DFT results

Within r2SCAN, W4TcP5 (C2, #5) is found to have a density of 11.45 g/cm³, an energy above competing phases of 15 meV/atom, a cohesive energy of 5.96 eV/atom and a states at Fermi level of 0.31 per eV per atom.
Within r2SCAN, double perovskite Ba2ScTaO6 (Fm-3m) is found to have a volume of 14.0 Å³/atom.
Within r2SCAN, the neutral O vacancy in Bi2MnO6 (P312, #149) is found to have a change of the net moment by a vacancy of 0.00 μB.
Ti Σ7(21-30) with Ni was studied in VASP (PBEsol), where its boundary energy equals 0.162 J/m², its segregation energy equals -0.853 eV per solute, its segregation energy of the least bound solute equals -0.853 eV and its boundary expansion equals 0.230 Å.
Experiment gives PbI2 (P-3m1) a band gap of 2.32 eV (298 K, direct). Within HSE06, lead diiodide (PbI2) (Fm-3m, #225) is found to have a computed least direct gap of 2.75 eV.
Within r2SCAN, Si: silicon with 2 B, 1 F and 1 H added, and 1 Si removed, in charge state −1, structure 9a4e2a is found to have an energy from the start of -0.29 eV.
Within PBEsol, ErCuHg2 (F-43m) is found to have a volume of 19.3 Å³/atom.
Within r2SCAN, HfZr2 (P6/mmm, #191) is found to have a net magnetic moment of 0.00 μB/atom.
HfCu2As2(01-12) surface (P-3m1, #164) was studied in r2SCAN+rVV10, where its work function equals 4.47 eV.
Within r2SCAN, SrCa4O5 (I4/m, #87) is found to have a net magnetic moment of 0.00 μB/atom.
Sm2Hf2O7(211) surface (Fd-3m, #227) was studied in r2SCAN, where its surface energy equals 1.94 J/m2.
Within r2SCAN, BaNi2B2 (I4/mmm, #139) is found to have a formation energy of -0.20 eV/atom.
PKU-5 (Al4B6O15) was studied in r2SCAN, where its density equals 2.80 g/cm³, its energy above competing phases equals -7 meV/atom and its cohesive energy equals 6.65 eV/atom.
LiRaPt2Al2 (P63/mmc) was studied in r2SCAN+rVV10, where its density equals 8.84 g/cm³, its energy above competing phases equals 21 meV/atom, its cohesive energy equals 4.66 eV/atom and its states at Fermi level equals 0.36 per eV per atom.
Within HSE (25% exact exchange in Si, 33% in Ge) defect energies with mass action, gallium-doped Ge–30% Si alloy grown at 900 °C with a dopant concentration of 10^19.5 cm⁻³ is found to have a log10 of the holes per cm³ of 19.50 and a supersaturation of -0.546 eV.
Within r2SCAN+rVV10, the (0001) surface of Ag2ZrI6 (R-3) is found to have a surface energy of 0.12 J/m2.